First-principles data

| crystal | symmetry | method | result |
|---|---|---|---|
| Y2Ir4ZnGa3 | P-4m2 | r2SCAN meta-GGA | per-atom electron population of the occupied Y(4d) states 1.9; Y 4d-band center vs. E$_F$ (occupied states) -2.90 eV; per-atom electron population of the occupied Ir(5d) states 8.2; Ir 5d-band center vs. E$_F$ (occupied states) -2.59 eV; per-atom electron population of the occupied Zn(3d) states 9.9; Zn 3d-band center vs. E$_F$ (occupied states) -7.29 eV |
| monoclinic MgGe$_2$Br$_6$ | C2/m, no. 12 | r²SCAN+rVV10 shifted to the HSE06 gap | energy at which direct absorption first reaches 1 per micrometre 3.49 eV; calculated offset of the absorption onset above the band gap 0.20 eV; energy at which direct absorption first reaches 10 per micrometre 4.02 eV; direct contribution to the absorption coefficient at 589 nm 0.00 per μm; theoretical maximum power conversion efficiency of a 0.5 μm thick solar cell from direct absorption 1.2 % |
| orthorhombic RbH$_2$SBr | Pmma, no. 51 | r²SCAN+rVV10 | effective mass of holes in the c direction 1.1 m₀; b-axis hole effective mass 1.6 m₀; effective mass of holes in the a direction 8.0 m₀ |
| trigonal Ca$_2$MgAu$_3$ | P$\bar{3}$m1, no. 164 | r2SCAN meta-GGA | imaginary part of the interband dielectric function at 0.5 eV 125; imaginary part of the interband dielectric function at 0.75 eV 54; imaginary part of the interband dielectric function at 1 eV 26; imaginary part of the interband dielectric function at 1.25 eV 14; imaginary part of the interband dielectric function at 1.5 eV 10; imaginary part of the interband dielectric function at 2 eV 8.3 |
| Na3Y3(BO3)4 | P63mc | r²SCAN shifted to the HSE06 gap | energy at which direct absorption first reaches 1 per micrometre 5.89 eV; calculated offset of the absorption onset above the band gap 1.23 eV; energy at which direct absorption first reaches 10 per micrometre 7.64 eV; direct contribution to the absorption coefficient at 589 nm 0.00 per μm; theoretical maximum power conversion efficiency of a 0.5 μm thick solar cell from direct absorption 0.0 % |
| orthorhombic HfCoNiCu | Pmmm, no. 47 | r2SCAN meta-GGA | ρλ product along the least favorable axis 52.4 ×10⁻¹⁶ Ω m² |
| tetragonal RuRh$_2$ | I4/mmm, no. 139 | r2SCAN meta-GGA | real permittivity ε′ at 633 nm -36; imaginary dielectric function ε$_2$(633 nm) 41 |
| CuAu6Al | I4/mmm | r2SCAN meta-GGA | plasma frequency 7.05 eV; rms electron group velocity at E$_F$ 11.5 ×10⁵ m/s; ρ$_0$ × λ 12.1 ×10⁻¹⁶ Ω m²; smallest principal plasma frequency 5.92 eV; ħω_p (max) 7.55 eV; product of resistivity and electron mean free path along the most favourable axis 10.6 ×10⁻¹⁶ Ω m² |
| monoclinic BiZrS$_2$ | C2/c, no. 15 | r2SCAN meta-GGA | mean atomic volume 24.6 Å3/atom |
| triclinic Am$_3$SbO$_7$ | P$\bar{1}$, no. 2 | r2SCAN meta-GGA | average Bader volume of Am 17.7 Å^3; average Bader volume of Sb 9.4 Å^3; average Bader volume of O 13.5 Å^3 |
| Mg4Ag2Ga5 | P2/m | r2SCAN meta-GGA | imaginary part of the interband dielectric function at 3 eV 9.2; imaginary part of the interband dielectric function at 5 eV 2.4 |
| monoclinic Ba$_2$YS$_3$ | C2/m, no. 12 | r²SCAN+rVV10 | imaginary part of the interband dielectric function at 3 eV 0.36; imaginary part of the interband dielectric function at 5 eV 3.7 |
| monoclinic NaMo$_2$(PO$_4$)$_3$ | C2, no. 5 | HSE06 hybrid DFT | calculated E$_g$ (direct) 1.91 eV |
| monoclinic RbTiTe$_2$ | C2/c, no. 15 | HSE06 hybrid DFT | calculated E$_g$ (direct) 1.98 eV; calculated SOC-corrected band gap 1.91 eV |
| GdFe(CN)6·4H2O | Cmcm | r²SCAN+rVV10 | effective electron mass in the c direction 2.1 m₀; electron effective mass along a 2.4 m₀; electron effective mass along [010] 14 m₀ |
| Mg2RhSi2 | P4/mbm | r2SCAN meta-GGA | Si–Si nearest-neighbor distance 2.36 Å; NN Rh–Si separation 2.44 Å; NN Mg–Si separation 2.66 Å |